First-principles data

compound; space group; method; result
Tl2Nb6VCl18; R-3; r²SCAN+U; saturation magnetization 0.056 T
ScTaRuIr; F-43m; r2SCAN; "saturation magnetization 0.11 T; spin polarization at the Fermi level 52 %"
Yb(CO3)(OH); P2_12_12_1; r2SCAN; saturation magnetization 0.17 T
Rb3SrCr2Cl9; P-3m1; r²SCAN+U+rVV10; "saturation magnetization 0.23 T; spin polarization at the Fermi level 100 %"
CaEu3N2H2; Cm; r2SCAN; "saturation magnetization 1.80 T; spin polarization at the Fermi level 100 %"
Ag3Mn3VSe8; R-3m; r2SCAN; "saturation magnetization 0.48 T; spin polarization at the Fermi level 99 %"
(NH4)3KCu2Cl8·4H2O; P-4; r²SCAN+rVV10; saturation magnetization 0.053 T
LaHf2Zn9; R-3m; r2SCAN; "saturation magnetization 0.11 T; spin polarization at the Fermi level -17 %"